With HSE06 on r2SCAN geometries, we obtain for an O atom (bonded to 3 In at 2.03 to 2.18 Å) in a-InGaZnO (In:Ga:Zn = 10:1:1) (quenched structure 3, no defects) (remark: such values missed their lab check; a learned potential made the glass) a ¹⁷O NMR quadrupolar coupling parameter C_Q of 4.38 MHz.
With PBEsol, we obtain for random vacancies on the Zr sublattice of zirconium trialuminide in No. 221 (defect-to-lattice-site ratio 5.8:100, corresponding to 23% of the zirconium positions) an electronic density of states at the Fermi energy, N(EF) of 0.33 states/(eV atom).
Calculations on MoO2Cl2 adsorbed on a full inhibitor layer of aniline (bound by aniline + OH* → C6H6N* + H2O; 2.7 per nm²) on amorphous TiO2 surface bearing 4.1 OH groups per nm² (slab cell with a surface area of 1.46 nm²) with r2SCAN+rVV10 (remark: not checked against measurements; one patch of a glass that a learned potential made) yield a ΔE_ads for the molecularly adsorbed state (negative = stable) of -1.46 eV.
With r²SCAN, we obtain for the nitrogen interstitial adjacent to tin on the hafnium site (N_i–Sn_Hf) in monoclinic hafnium oxide (charge +2, C1 symmetry, local vibrational mode: the highest of 2) (remark: its lab check passed, but had no case like this) a ν_harm of 1109 cm⁻¹, a ν̃_harm (¹⁴N → ¹⁵N at the defect's N) of 1085 cm⁻¹ and a harmonic LVM frequency with one ¹⁶O located 1.35 Å from the defect N replaced by ¹⁸O of 1093 cm⁻¹.